Computed values

[rev-vdW-DF2] adsorbed CH2 on Rh(111) (remark: this method missed its lab check): formation energy (against CH4(g) and H2(g)) = 0.66 eV
[r2SCAN] Si3Ge (P-4m2) doped with antimony to 7.5×10²⁰ cm⁻³ (6.25% of the germanium sites), ordered alloy, periodic array of neutral dopants, at the undoped r2SCAN lattice, no spin-orbit coupling (remark: not checked against measurements): Fermi level above the conduction band edge (undoped host with as many electrons in rigid bands) = 0.403 eV, density of states at the Fermi level (undoped host with as many electrons in rigid bands) = 4.2e+21 per eV per cm³
[PBE0-D3(BJ) on r2SCAN+rVV10 geometries] organosilicate glass (SiCOH) with one methyl group to three Si (modelled as Si30C10O55H30), one CO molecule (remark: not checked against measurements; the glass is a bond-switching model; in some cells the gas only turns or shifts at the saddle, or the top is approximate, as no saddle converged, or a lower site may be missing, or a lower path may be missing): barrier to diffusion (highest point of the easiest path through the glass, relative to the lowest site, median over 5 cells) = 0.77 eV
[PBE0-D3(BJ) on r2SCAN+rVV10 geometries] phosphosilicate glass with one P to eight Si (modelled as Si32P4O74), reaction Si-O + HCl → Si-Cl + H-O of one molecule with one Si-O bond, at one 1.63 Å bond picked as typical, with the attacked Si bonded to 4 O, and the leaving O to 2 Si at an angle of 156° to the bond (remark: barely checked against measurements; the glass is a bond-switching model; probably about 0.2 eV too low, to judge by coupled cluster on molecules; the highest of 3 saddles; a higher saddle may lie on the way): transition-state energy (relative to the free gas and the empty glass) = 1.83 eV, activation barrier (from the molecule's lowest state beside the bond) = 2.28 eV
[LAK on r2SCAN geometries] a-In-Ga-O (cation ratio In:Ga = 1:1), Ga atom (bonded to 5 O at 1.84 to 2.20 Å), defect-free, quenched sample 3 (remark: such values missed their lab check; a learned potential made the glass): quadrupole coupling C_Q of ⁷¹Ga = -18.8 MHz
[HSE06] monoclinic HfO2 [P21/c], Si on Hf's site next to a vacancy of Hf, charge -3, spin 1/2, about C1 symmetry, nucleus: O with 4 Hf at 2.13 to 2.24 Å, 2.75 Å from the atom with the most spin: isotropic ¹⁷O hyperfine coupling a = -3.73 MHz, axial ¹⁷O hyperfine coupling b (A∥ = a + 2b) = -3.07 MHz, quadrupole coupling eQVzz/h of ¹⁷O = -0.59 MHz, field-gradient asymmetry η = 0.26, net spin on the atom (in its Voronoi cell) = 0.015 electrons, net s spin on the atom (in its PAW sphere) = 0.001 electrons
[HSE06] hafnium silicate [I41/amd], phosphorus dopant on a silicon site, charge -2, spin 1/2, about C1 symmetry, nucleus: O with 1 P at 1.80 Å and 2 Hf at 2.03 to 2.08 Å, 1.8 Å from the atom with the most spin (remark: this charge is never the stable one): isotropic ¹⁷O hyperfine coupling a = -120 MHz, axial ¹⁷O hyperfine coupling b (A∥ = a + 2b) = -19.0 MHz, net spin on the atom (in its Voronoi cell) = 0.126 electrons, net s spin on the atom (in its PAW sphere) = 0.013 electrons, net p spin on the atom (in its PAW sphere) = 0.088 electrons
[transition-state theory on rev-vdW-DF2//r2SCAN+rVV10] clean Cu(111), reaction RuO4 → RuO3* + O* at a full inhibitor layer of 2,2,6,6-tetramethyl-3,5-heptanedione (enol) (bound by Hthd → C11H19O2* + ½ H2; 1.3 per nm²), less one molecule per cell,, 1.48 nm² cell, gas at 10 Pa (remark: not checked against measurements; the inhibitors move aside, over an unknown barrier; the product can fall back, so it assumes a further step that takes 1 s; with estimated vibrations): log10 of the net rate per site in s⁻¹, ignoring competing reactions (150 °C) = -7.0, log10 of the net rate per site in s⁻¹, ignoring competing reactions (250 °C) = -5.5, log10 of the net rate per site in s⁻¹, ignoring competing reactions (350 °C) = -4.5